Calculated properties

Task: estimate the CAM-B3LYP result for Co_Ga (site 2 of 2) in monoclinic digallium triselenide (1-in-12 replacement).
Answer: calculated E_LUMO − E_HOMO 2.810 eV, cell spin magnetic moment 2 Bohr magnetons and highest spin moment of any atom 2.456 Bohr magnetons

Q: What does DD-RSH-CAM give for neutral H_i in RbPbSbCl6 (P312) (periodic cell with 27 atoms)?
A: The calculated E_LUMO − E_HOMO is 3.300 eV, the cell spin magnetic moment is 1 Bohr magnetons and the highest spin moment of any atom is 0.550 Bohr magnetons.

Task: estimate the DD-PBE0 result for neutral V_Ga (site 1 of 2) in CrGa2AlO6 (R3) (periodic cell with 40 atoms).
Answer: calculated E_LUMO − E_HOMO 2.531 eV, cell spin magnetic moment 9 Bohr magnetons and highest spin moment of any atom 2.600 Bohr magnetons

Task: estimate the HSE06 result for Fe_Ge (site 1 of 2) in YGe2NbO8 (I-4m2) (1-in-6 replacement).
Answer: calculated E_LUMO − E_HOMO 0.000 eV and highest spin moment of any atom 3.521 Bohr magnetons

Q: What does DD-RSH-CAM give for Fe_Pd in PbPdF4 (I4/mcm) (1-in-4 replacement)?
A: The calculated E_LUMO − E_HOMO is 4.618 eV, the cell spin magnetic moment is 4 Bohr magnetons and the highest spin moment of any atom is 3.683 Bohr magnetons.

Q: What does DD-RSH-CAM give for Ni substituting for Ag in Ag2CO3 (P21/m) (1 in 12)?
A: The calculated E_LUMO − E_HOMO is 1.190 eV, the cell spin magnetic moment is 1 Bohr magnetons and the highest spin moment of any atom is 1.634 Bohr magnetons.

Task: estimate the BEEF-vdW result for Ta2NbVN4 (P-6m2).
Answer: calculated E_LUMO − E_HOMO 0.000 eV

Task: estimate the r2SCAN result for AuCuIn2Te4 (I-4).
Answer: calculated E_LUMO − E_HOMO 0.061 eV